{"compound": "TaPt", "space_group": "P4/nmm", "system": "(110) surface plane, 14.2 Å thick", "observed": "bulk TaPt (phase not stated): band gap = 0 eV (a metal, no gap)", "method": "HSE06", "computed band-gap energy [eV]": 0.00}
{"compound": "Mg2Zn3SSe4", "space_group": "Imm2", "method": "r2SCAN", "computed band-gap energy [eV]": 2.35}
{"compound": "Au4Sn2Bi3", "space_group": "C2/m", "system": "(001) surface plane, 8.1 Å thick", "method": "HSE06", "computed band-gap energy [eV]": 0.00}
{"compound": "Cu4Al", "space_group": "P-3m1", "system": "(10-11) surface, 9.0 Å film", "method": "HSE12s", "computed band-gap energy [eV]": 0.00}
{"compound": "Ag9Cu", "space_group": "C2/m", "system": "(100) surface, 9.9 Å film", "method": "PBEsol", "computed band-gap energy [eV]": 0.00}
{"compound": "Ba2Pt4InSn", "space_group": "P-3m1", "system": "(10-10) surface plane, 4.0 Å thick", "method": "TM", "computed band-gap energy [eV]": 0.00}
{"compound": "AgBi2O3F", "space_group": "P2_1/m", "system": "(010) surface plane, 7.1 Å thick", "method": "HSEsol+SOC", "computed band-gap energy [eV]": 3.37}
{"compound": "In5N2P2Sb", "space_group": "I-4m2", "method": "HISS", "computed band-gap energy [eV]": 0.00}
{"compound": "hexagonal CsVCl3", "space_group": "P6_3/mmc", "system": "(11-20) surface plane, 10.8 Å thick", "method": "HSE06", "remark": "not the ground state", "computed band-gap energy [eV]": 2.73}
{"compound": "Nb3SBr7", "space_group": "P3m1", "system": "two-dimensional crystal, 2-layer", "method": "HSE12s", "computed band-gap energy [eV]": 0.71}
{"compound": "VNiGa", "space_group": "P6_3/mmc", "system": "(11-20) surface plane, 4.1 Å thick", "method": "HSEsol+SOC", "computed band-gap energy [eV]": 0.00}
{"compound": "Ca3IrIn3Ge2", "space_group": "P-62m", "system": "(10-10) surface, 12.6 Å film", "method": "HSE06", "computed band-gap energy [eV]": 0.00}
{"compound": "Ba2LaRuS2O4", "space_group": "I4/mmm", "method": "HSE06", "remark": "not the ground state", "computed band-gap energy [eV]": 1.68}
{"compound": "HfNbSn", "space_group": "I4/mmm", "system": "(001) surface, 15.2 Å film", "method": "BEEF-vdW", "computed band-gap energy [eV]": 0.00}
{"compound": "NiAuSnSb", "system": "(11-20) slab, film thickness ~10 Å, plane indexed on the ordered lattice, Ge replacing the outermost Sn atoms", "method": "HSE06", "computed band-gap energy [eV]": 0.00}
{"compound": "Nb2VAu2", "space_group": "I4/mmm", "method": "HSE06", "computed band-gap energy [eV]": 0.00}
{"compound": "Mg2Ag3In", "space_group": "P-3m1", "system": "(10-10) surface plane, 8.1 Å thick", "method": "r2SCAN", "computed band-gap energy [eV]": 0.00}
{"compound": "NdOBr", "space_group": "P4/nmm", "system": "(100) surface, 4.0 Å film", "method": "r2SCAN", "computed band-gap energy [eV]": 1.91}
{"compound": "Hf4Ni3Au", "space_group": "Pm", "method": "OFR2", "computed band-gap energy [eV]": 0.00}
{"compound": "AgCu9", "space_group": "P4/mmm", "system": "(110) surface plane, 7.3 Å thick", "method": "r2SCAN", "computed band-gap energy [eV]": 0.00}
{"compound": "GdTlSe2", "space_group": "R-3m", "system": "(11-20) surface plane, 4.1 Å thick", "method": "r2SCAN", "computed band-gap energy [eV]": 2.37}
{"compound": "CrSeI", "space_group": "Pmmn", "system": "two-dimensional crystal, 3-layer", "method": "HSEsol", "computed band-gap energy [eV]": 0.90}
{"compound": "TaTi2SiC4", "space_group": "P3m1", "system": "(11-20) surface plane, 8.2 Å thick", "method": "HSE06", "computed band-gap energy [eV]": 0.00}
{"compound": "Zr2Nb2Fe4AsP3", "space_group": "Pm", "method": "HSE03", "computed band-gap energy [eV]": 0.00}